compound & space group & case & functional & remark & result \\
\hline
zincblende Si$_{0.5}$Ge$_{0.5}$ & F-43m & P$_\text{Ge}$–V$_\text{Si}$ center, an ordered alloy, net spin 1 μB at charge 0 and 2 μB at charge -1 & HISS & the spin is unsure; the carrier changes its orbital on the way; such barriers missed their lab check, and real ones can be far lower & classical electron trapping barrier from configuration-coordinate potential energy curves, defect charge 0 before capture 0.55 eV; Marcus barrier for conduction-band electron capture by the 0 charge state 0.46 eV; Marcus hole-capture barrier, q = -1 0.32 eV \\
baddeleyite-type HfO$_2$ & - & Ca$_\text{Hf}$–H$_\text{i}$ center, net spin 0 μB at charge +1 and 1 μB at charge 0, in a metastable form at charge 0 & HISS & one charge is never the lowest (negative U); the carrier changes its orbital on the way; one vibration describes it poorly; the host also self-traps holes; such barriers missed their lab check, and real ones can be far lower & classical hole capture barrier at charge 0 from the configuration coordinate diagram 0.88 eV \\
GaN & - & Ta$_\text{i}$ center, net spin 1 μB at charge +4 and 0 μB at charge +3, in a metastable form at charge +3 & DD-r²SCAN & the same atoms are lower as another defect; an unsure charge correction; such barriers missed their lab check, and real ones can be far lower & classical electron trapping barrier from configuration-coordinate potential energy curves, defect charge +4 before capture 1.08 eV; Marcus barrier for conduction-band electron capture by the +4 charge state 0.13 eV; classical hole capture barrier at charge +3 from the configuration coordinate diagram 0.00 eV; Marcus hole-capture barrier, q = +3 0.01 eV \\
diamond-cubic Ge & Fd-3m & B on Ge's site next to a vacancy of Ge, net spin 1 μB at charge -2 and 0 μB at charge -3 & HISS & the pair isn't bound at some charges; such barriers missed their lab check, and real ones can be far lower & classical electron trapping barrier from configuration-coordinate potential energy curves, defect charge -2 before capture 0.01 eV; Marcus barrier for conduction-band electron capture by the -2 charge state 0.02 eV; Marcus hole-capture barrier, q = -3 0.83 eV \\
GaInO$_4$Zn & P2/m & Hf$_\text{In}$–V$_\text{Ga}$ center, with its cations ordered, on the In site with 6 O neighbours at a mean 2.19 Å, net spin 1 μB at charge -1 and 0 μB at charge -2 & HSE06 hybrid DFT & the carrier changes its orbital on the way; from an extrapolated curve; such barriers missed their lab check, and real ones can be far lower & classical hole capture barrier at charge -2 from the configuration coordinate diagram 0.05 eV \\
monoclinic O$_2$Zr & P2$_1$/c & C$_\text{i}$ center, net spin 1 μB at charge +3 and 0 μB at charge +2, in a metastable form at charge +3 & HSE06 hybrid DFT & one charge is never the lowest (negative U); such barriers missed their lab check, and real ones can be far lower & classical electron trapping barrier from configuration-coordinate potential energy curves, defect charge +3 before capture 1.21 eV; Marcus barrier for conduction-band electron capture by the +3 charge state 1.52 eV \\
OZn & - & P$_\text{O}$ center, net spin 1 μB at charge +4 and 0 μB at charge +3 & DD-r²SCAN & it has rearranged away from the named sites; one charge is never the lowest (negative U); the same atoms are lower as another defect; an unsure charge correction; one vibration describes it poorly; from an extrapolated curve; such barriers missed their lab check, and real ones can be far lower & classical electron trapping barrier from configuration-coordinate potential energy curves, defect charge +4 before capture 0.52 eV \\
3C-CSi & F-43m & F$_\text{C}$ center, net spin 1 μB at charge +2 and 0 μB at charge +1 & HISS & one vibration describes it poorly; such barriers missed their lab check, and real ones can be far lower & classical hole capture barrier at charge +1 from the configuration coordinate diagram 0.04 eV; Marcus hole-capture barrier, q = +1 0.11 eV \\
HfZrO4 & Pc & W on Hf's site next to interstitial H, net spin 1 μB at charge 0 and 2 μB at charge -1, in a metastable form at charge 0 & r2SCAN meta-GGA & from an extrapolated curve; such barriers missed their lab check, and real ones can be far lower & classical electron trapping barrier from configuration-coordinate potential energy curves, defect charge 0 before capture 0.02 eV \\
β-Ga$_2$O$_3$ & - & Ir$_\text{Ga}$ center, on the Ga site with 6 O neighbours at a mean 2.00 Å, net spin 1 μB at charge +1 and 0 μB at charge 0 & HSE06 hybrid DFT & such barriers missed their lab check, and real ones can be far lower & classical electron trapping barrier from configuration-coordinate potential energy curves, defect charge +1 before capture 0.39 eV; Marcus barrier for conduction-band electron capture by the +1 charge state 0.39 eV \\
rutile (O$_2$Ti) & - & Co$_\text{Ti}$ center, net spin 4 μB at charge -1 and 3 μB at charge -2 & r2SCAN meta-GGA & the spin is unsure; a lower electronic state was found; depends on the cell's size; such barriers missed their lab check, and real ones can be far lower & classical electron trapping barrier from configuration-coordinate potential energy curves, defect charge -1 before capture 0.28 eV; Marcus barrier for conduction-band electron capture by the -1 charge state 0.24 eV \\
β-N$_4$Si$_3$ & - & P$_\text{Si}$–V$_\text{N}$ center, on the N site with 3 Si neighbours at a mean 1.74 Å, net spin 0 μB at charge 0 and 1 μB at charge -1 & HSE06 hybrid DFT & one charge is never the lowest (negative U); from an extrapolated curve; such barriers missed their lab check, and real ones can be far lower & classical electron trapping barrier from configuration-coordinate potential energy curves, defect charge 0 before capture 0.07 eV; classical hole capture barrier at charge -1 from the configuration coordinate diagram 2.15 eV \\
α-Al2O3 & R-3c & Tc on Al's site, net spin 1 μB at charge +3 and 2 μB at charge +2 & DD-r²SCAN & such barriers missed their lab check, and real ones can be far lower & classical hole capture barrier at charge +2 from the configuration coordinate diagram 0.02 eV; Marcus hole-capture barrier, q = +2 0.02 eV \\
cubic BAs & F-43m & Sb on B's site, net spin 1 μB at charge +1 and 0 μB at charge 0 & HSE06 hybrid DFT & from an extrapolated curve; such barriers missed their lab check, and real ones can be far lower & classical hole capture barrier at charge 0 from the configuration coordinate diagram 2.25 eV \\
tetragonal O$_3$SrTi & - & Re$_\text{Ti}$ center, net spin 1 μB at charge +2 and 2 μB at charge +1 & HISS & depends on the cell's size; may include a distortion of the host itself; from an extrapolated curve; such barriers missed their lab check, and real ones can be far lower & classical electron trapping barrier from configuration-coordinate potential energy curves, defect charge +2 before capture 0.04 eV; classical hole capture barrier at charge +1 from the configuration coordinate diagram 0.59 eV \\
Si & - & Au$_\text{Si}$–Ge$_\text{Si}$ center, net spin 2 μB at charge +1 and 3 μB at charge 0 & HISS & the spin is unsure; from an extrapolated curve; such barriers missed their lab check, and real ones can be far lower & classical hole capture barrier at charge 0 from the configuration coordinate diagram 0.09 eV \\
HfO$_4$Si & I4$_1$/amd & Mn$_\text{Hf}$ center, net spin 4 μB at charge -1 and 5 μB at charge -2 & DD-r²SCAN & from an extrapolated curve; such barriers missed their lab check, and real ones can be far lower & classical hole capture barrier at charge -2 from the configuration coordinate diagram 1.62 eV \\
cubic In$_2$O$_3$ & - & Ag$_\text{In}$ center, on the In site with 6 O neighbours at a mean 2.18 Å, net spin 1 μB at charge +1 and 0 μB at charge 0, in a metastable form at charge 0 & HISS & the host also self-traps holes; such barriers missed their lab check, and real ones can be far lower & classical hole capture barrier at charge 0 from the configuration coordinate diagram 0.04 eV; Marcus hole-capture barrier, q = 0 0.02 eV \\
zinc-blende ZnS & F-43m & interstitial H, net spin 1 μB at charge 0 and 0 μB at charge -1 & DD-r²SCAN & one charge is never the lowest (negative U); such barriers missed their lab check, and real ones can be far lower & classical electron trapping barrier from configuration-coordinate potential energy curves, defect charge 0 before capture 0.54 eV; Marcus barrier for conduction-band electron capture by the 0 charge state 0.23 eV; Marcus hole-capture barrier, q = -1 0.21 eV \\
zinc-blende CdTe & F-43m & Re on Cd's site, net spin 4 μB at charge +1 and 5 μB at charge 0, in a metastable form at charge +1 & r2SCAN meta-GGA & from an extrapolated curve; such barriers missed their lab check, and real ones can be far lower & classical hole capture barrier at charge 0 from the configuration coordinate diagram 0.13 eV \\
InP & - & Ag$_\text{In}$ center, net spin 2 μB at charge 0 and 1 μB at charge -1 & r2SCAN meta-GGA & from an extrapolated curve; such barriers missed their lab check, and real ones can be far lower & classical electron trapping barrier from configuration-coordinate potential energy curves, defect charge 0 before capture 1.42 eV; classical hole capture barrier at charge -1 from the configuration coordinate diagram 0.13 eV \\
sinoite (N$_2$OSi$_2$) & - & vanadium atom occupying a Si lattice site, net spin 1 μB at charge 0 and 2 μB at charge -1 & r2SCAN meta-GGA & such barriers missed their lab check, and real ones can be far lower & classical electron trapping barrier from configuration-coordinate potential energy curves, defect charge 0 before capture 1.03 eV; Marcus barrier for conduction-band electron capture by the 0 charge state 0.97 eV; classical hole capture barrier at charge -1 from the configuration coordinate diagram 1.38 eV; Marcus hole-capture barrier, q = -1 1.24 eV \\
AlN & - & Zn$_\text{Al}$–H$_\text{i}$ center, net spin 1 μB at charge -1 and 0 μB at charge -2 & HISS & one charge is never the lowest (negative U); the pair isn't bound at some charges; such barriers missed their lab check, and real ones can be far lower & classical electron trapping barrier from configuration-coordinate potential energy curves, defect charge -1 before capture 0.38 eV; Marcus barrier for conduction-band electron capture by the -1 charge state 0.51 eV; Marcus hole-capture barrier, q = -2 0.47 eV \\
hexagonal La2O3 & P-3m1 & Ni on La's site, net spin 2 μB at charge -1 and 1 μB at charge -2, in a metastable form at charge -2 & HISS & it has rearranged away from the named sites; one vibration describes it poorly; such barriers missed their lab check, and real ones can be far lower & classical electron trapping barrier from configuration-coordinate potential energy curves, defect charge -1 before capture 0.00 eV; Marcus barrier for conduction-band electron capture by the -1 charge state 0.00 eV \\